- monoclinic Ir2Ru3Pr8 (space group #12): Meep, on r²SCAN WGP extinction ratio at 365 nm 30.2 dB, transmission of the wire grid at 365 nm 67 %
- monoclinic AlNi3O6 (space group #11), gap: own, wavelength: 365, period: 100, width: 30, height: 150: Meep, on r²SCAN WGP extinction ratio at 365 nm 16.7 dB, transmission of the wire grid at 365 nm 67 %
- trigonal Y5N4 (space group #164), gap: HSE06, wavelength: 365, period: 100, width: 30, height: 150: Meep, on r²SCAN WGP extinction ratio at 365 nm 13.1 dB, transmission of the wire grid at 365 nm 74 %
- cubic Ag7Rh (space group #225): Meep, on r²SCAN WGP extinction ratio at 365 nm 17.0 dB, transmission of the wire grid at 365 nm 62 %
- Bi3FeMo2O12 (space group C2/c): Meep, on r²SCAN+U with the gap of HSE06 WGP extinction ratio at 365 nm 0.9 dB, transmission of the wire grid at 365 nm 96 %
- hexagonal SnHf3 (space group #194): Meep, on r²SCAN WGP extinction ratio at 365 nm 28.9 dB, transmission of the wire grid at 365 nm 65 %
- trigonal NiSrTeO6 (space group #149): Meep, on r²SCAN+rVV10 with the gap of HSE06 WGP extinction ratio at 365 nm 2.4 dB, transmission of the wire grid at 365 nm 92 %
- monoclinic Bi2BaCs (space group #12), gap: HSE06, wavelength: 365, period: 100, width: 30, height: 150: Meep, on r²SCAN WGP extinction ratio at 365 nm 25.0 dB, transmission of the wire grid at 365 nm 66 %